Task: estimate the scalar-relativistic r2SCAN result for a neutral Mg atom interacting with a neutral Nb atom in vacuum (lowest electronic state found).
Answer: energy difference ΔE between the second-lowest and lowest electronic configurations found at a separation of 1.5 Å 0.09 eV, energy difference ΔE between the second-lowest and lowest electronic configurations found at a separation of 1.6 Å 0.22 eV, energy difference ΔE between the second-lowest and lowest electronic configurations found at a separation of 1.8 Å 0.67 eV, energy difference ΔE between the second-lowest and lowest electronic configurations found at a separation of 2 Å 0.76 eV, energy difference ΔE between the second-lowest and lowest electronic configurations found at a separation of 2.2 Å 0.51 eV and energy difference ΔE between the second-lowest and lowest electronic configurations found at a separation of 2.4 Å 0.24 eV

Task: estimate the scalar-relativistic r2SCAN result for a neutral Ba atom interacting with a neutral Pt atom in vacuum (lowest electronic state found).
Answer: energy difference ΔE between the second-lowest and lowest electronic configurations found at a separation of 0.4 Å 0.32 eV, energy difference ΔE between the second-lowest and lowest electronic configurations found at a separation of 0.45 Å 0.76 eV, energy difference ΔE between the second-lowest and lowest electronic configurations found at a separation of 0.5 Å 0.01 eV, energy difference ΔE between the second-lowest and lowest electronic configurations found at a separation of 0.7 Å 0.30 eV, energy difference ΔE between the second-lowest and lowest electronic configurations found at a separation of 0.8 Å 0.28 eV and energy difference ΔE between the second-lowest and lowest electronic configurations found at a separation of 0.9 Å 0.76 eV

Q: What does scalar-relativistic r2SCAN give for an isolated pair of neutral Y and La atoms (lowest electronic state found)?
A: The energy difference ΔE between the second-lowest and lowest electronic configurations found at a separation of 1.1 Å is 0.06 eV, the energy difference ΔE between the second-lowest and lowest electronic configurations found at a separation of 1.2 Å is 0.67 eV, the energy difference ΔE between the second-lowest and lowest electronic configurations found at a separation of 1.3 Å is 0.72 eV, the energy difference ΔE between the second-lowest and lowest electronic configurations found at a separation of 1.4 Å is 0.64 eV, the energy difference ΔE between the second-lowest and lowest electronic configurations found at a separation of 1.5 Å is 0.78 eV and the energy difference ΔE between the second-lowest and lowest electronic configurations found at a separation of 1.6 Å is 0.72 eV.

Task: estimate the scalar-relativistic r2SCAN result for an isolated pair of neutral V and Ni atoms (lowest electronic state found).
Answer: energy difference ΔE between the second-lowest and lowest electronic configurations found at a separation of 0.2 Å 0.64 eV, energy difference ΔE between the second-lowest and lowest electronic configurations found at a separation of 0.25 Å 0.45 eV, energy difference ΔE between the second-lowest and lowest electronic configurations found at a separation of 0.3 Å 0.07 eV, energy difference ΔE between the second-lowest and lowest electronic configurations found at a separation of 0.5 Å 0.48 eV, energy difference ΔE between the second-lowest and lowest electronic configurations found at a separation of 0.6 Å 0.14 eV and energy difference ΔE between the second-lowest and lowest electronic configurations found at a separation of 0.7 Å 0.93 eV

Q: What does scalar-relativistic r2SCAN give for a neutral He atom interacting with a neutral Zr atom in vacuum (lowest electronic state found)?
A: The energy difference ΔE between the second-lowest and lowest electronic configurations found at a separation of 0.8 Å is 0.27 eV, the energy difference ΔE between the second-lowest and lowest electronic configurations found at a separation of 0.9 Å is 0.21 eV, the energy difference ΔE between the second-lowest and lowest electronic configurations found at a separation of 1 Å is 0.08 eV, the energy difference ΔE between the second-lowest and lowest electronic configurations found at a separation of 1.1 Å is 0.06 eV, the energy difference ΔE between the second-lowest and lowest electronic configurations found at a separation of 1.2 Å is 0.18 eV and the energy difference ΔE between the second-lowest and lowest electronic configurations found at a separation of 1.3 Å is 0.29 eV.

Task: estimate the scalar-relativistic r2SCAN result for a neutral Ne atom interacting with a neutral Sr atom in vacuum (lowest electronic state found).
Answer: energy difference ΔE between the second-lowest and lowest electronic configurations found at a separation of 0.6 Å 0.74 eV, energy difference ΔE between the second-lowest and lowest electronic configurations found at a separation of 0.7 Å 0.04 eV, energy difference ΔE between the second-lowest and lowest electronic configurations found at a separation of 0.8 Å 0.23 eV, energy difference ΔE between the second-lowest and lowest electronic configurations found at a separation of 0.9 Å 0.01 eV, energy difference ΔE between the second-lowest and lowest electronic configurations found at a separation of 1 Å 0.57 eV and energy difference ΔE between the second-lowest and lowest electronic configurations found at a separation of 1.1 Å 0.82 eV

Q: What does scalar-relativistic r2SCAN give for a neutral Mn atom interacting with a neutral Ir atom in vacuum (lowest electronic state found)?
A: The energy difference ΔE between the second-lowest and lowest electronic configurations found at a separation of 0.3 Å is 0.01 eV, the energy difference ΔE between the second-lowest and lowest electronic configurations found at a separation of 0.35 Å is 0.38 eV, the energy difference ΔE between the second-lowest and lowest electronic configurations found at a separation of 0.4 Å is 0.91 eV, the energy difference ΔE between the second-lowest and lowest electronic configurations found at a separation of 0.45 Å is 0.23 eV, the energy difference ΔE between the second-lowest and lowest electronic configurations found at a separation of 0.5 Å is 0.21 eV and the energy difference ΔE between the second-lowest and lowest electronic configurations found at a separation of 0.6 Å is 0.46 eV.

Task: estimate the scalar-relativistic r2SCAN result for an isolated pair of neutral Si and Cd atoms (lowest electronic state found).
Answer: energy difference ΔE between the second-lowest and lowest electronic configurations found at a separation of 0.8 Å 0.71 eV, energy difference ΔE between the second-lowest and lowest electronic configurations found at a separation of 0.9 Å 0.64 eV, energy difference ΔE between the second-lowest and lowest electronic configurations found at a separation of 1 Å 0.05 eV, energy difference ΔE between the second-lowest and lowest electronic configurations found at a separation of 1.1 Å 0.47 eV, energy difference ΔE between the second-lowest and lowest electronic configurations found at a separation of 1.2 Å 0.77 eV and energy difference ΔE between the second-lowest and lowest electronic configurations found at a separation of 1.3 Å 1 eV

Q: What does scalar-relativistic r2SCAN give for a neutral Cr atom interacting with a neutral Zr atom in vacuum (lowest electronic state found)?
A: The energy difference ΔE between the second-lowest and lowest electronic configurations found at a separation of 1.4 Å is 0.20 eV, the energy difference ΔE between the second-lowest and lowest electronic configurations found at a separation of 1.5 Å is 0.34 eV, the energy difference ΔE between the second-lowest and lowest electronic configurations found at a separation of 1.6 Å is 0.76 eV, the energy difference ΔE between the second-lowest and lowest electronic configurations found at a separation of 1.8 Å is 0.07 eV and the energy difference ΔE between the second-lowest and lowest electronic configurations found at a separation of 2 Å is 0.12 eV.

Task: estimate the scalar-relativistic r2SCAN result for a neutral Co atom interacting with a neutral Pd atom in vacuum (lowest electronic state found).
Answer: energy difference ΔE between the second-lowest and lowest electronic configurations found at a separation of 1 Å 0.61 eV, energy difference ΔE between the second-lowest and lowest electronic configurations found at a separation of 1.1 Å 0.66 eV, energy difference ΔE between the second-lowest and lowest electronic configurations found at a separation of 1.2 Å 0.78 eV, energy difference ΔE between the second-lowest and lowest electronic configurations found at a separation of 1.3 Å 0.70 eV, energy difference ΔE between the second-lowest and lowest electronic configurations found at a separation of 1.4 Å 0.57 eV and energy difference ΔE between the second-lowest and lowest electronic configurations found at a separation of 1.5 Å 0.53 eV

Q: What does scalar-relativistic r2SCAN give for a neutral Li atom interacting with a neutral Mn atom in vacuum (lowest electronic state found)?
A: The energy difference ΔE between the second-lowest and lowest electronic configurations found at a separation of 0.07 Å is 0.18 eV, the energy difference ΔE between the second-lowest and lowest electronic configurations found at a separation of 0.1 Å is 0.19 eV, the energy difference ΔE between the second-lowest and lowest electronic configurations found at a separation of 0.125 Å is 0.20 eV, the energy difference ΔE between the second-lowest and lowest electronic configurations found at a separation of 0.15 Å is 0.29 eV, the energy difference ΔE between the second-lowest and lowest electronic configurations found at a separation of 0.2 Å is 0.84 eV and the energy difference ΔE between the second-lowest and lowest electronic configurations found at a separation of 1.1 Å is 0.62 eV.

Q: What does scalar-relativistic r2SCAN give for a neutral He atom interacting with a neutral Ni atom in vacuum (lowest electronic state found)?
A: The energy difference ΔE between the second-lowest and lowest electronic configurations found at a separation of 1.8 Å is 0.14 eV, the energy difference ΔE between the second-lowest and lowest electronic configurations found at a separation of 2 Å is 0.14 eV, the energy difference ΔE between the second-lowest and lowest electronic configurations found at a separation of 2.2 Å is 0.09 eV, the energy difference ΔE between the second-lowest and lowest electronic configurations found at a separation of 2.4 Å is 0.06 eV, the energy difference ΔE between the second-lowest and lowest electronic configurations found at a separation of 2.6 Å is 0.04 eV and the energy difference ΔE between the second-lowest and lowest electronic configurations found at a separation of 2.8 Å is 0.03 eV.

Q: What does scalar-relativistic r2SCAN give for an isolated pair of neutral Ti and Cs atoms (lowest electronic state found)?
A: The energy difference ΔE between the second-lowest and lowest electronic configurations found at a separation of 0.4 Å is 0.94 eV, the energy difference ΔE between the second-lowest and lowest electronic configurations found at a separation of 0.7 Å is 0.48 eV, the energy difference ΔE between the second-lowest and lowest electronic configurations found at a separation of 1 Å is 0.64 eV, the energy difference ΔE between the second-lowest and lowest electronic configurations found at a separation of 1.1 Å is 0.59 eV, the energy difference ΔE between the second-lowest and lowest electronic configurations found at a separation of 1.2 Å is 0.55 eV and the energy difference ΔE between the second-lowest and lowest electronic configurations found at a separation of 1.4 Å is 0.60 eV.

Q: What does scalar-relativistic r2SCAN give for a neutral K atom interacting with a neutral As atom in vacuum (lowest electronic state found)?
A: The energy difference ΔE between the second-lowest and lowest electronic configurations found at a separation of 0.7 Å is 0.94 eV, the energy difference ΔE between the second-lowest and lowest electronic configurations found at a separation of 0.8 Å is 0.10 eV, the energy difference ΔE between the second-lowest and lowest electronic configurations found at a separation of 2 Å is 0.42 eV, the energy difference ΔE between the second-lowest and lowest electronic configurations found at a separation of 2.2 Å is 0.45 eV, the energy difference ΔE between the second-lowest and lowest electronic configurations found at a separation of 2.4 Å is 0.40 eV and the energy difference ΔE between the second-lowest and lowest electronic configurations found at a separation of 2.6 Å is 0.06 eV.

Q: What does scalar-relativistic r2SCAN give for a neutral Cu atom interacting with a neutral Hf atom in vacuum (lowest electronic state found)?
A: The energy difference ΔE between the second-lowest and lowest electronic configurations found at a separation of 1.6 Å is 0.07 eV, the energy difference ΔE between the second-lowest and lowest electronic configurations found at a separation of 1.8 Å is 0.01 eV, the energy difference ΔE between the second-lowest and lowest electronic configurations found at a separation of 2 Å is 0.04 eV and the energy difference ΔE between the second-lowest and lowest electronic configurations found at a separation of 2.2 Å is 0.09 eV.

Task: estimate the scalar-relativistic r2SCAN result for a neutral Nb atom interacting with a neutral Tl atom in vacuum (lowest electronic state found).
Answer: energy difference ΔE between the second-lowest and lowest electronic configurations found at a separation of 1.4 Å 0.35 eV, energy difference ΔE between the second-lowest and lowest electronic configurations found at a separation of 1.5 Å 0.43 eV, energy difference ΔE between the second-lowest and lowest electronic configurations found at a separation of 1.6 Å 0.50 eV, energy difference ΔE between the second-lowest and lowest electronic configurations found at a separation of 1.8 Å 0.20 eV, energy difference ΔE between the second-lowest and lowest electronic configurations found at a separation of 2 Å 0.39 eV and energy difference ΔE between the second-lowest and lowest electronic configurations found at a separation of 2.2 Å 0.59 eV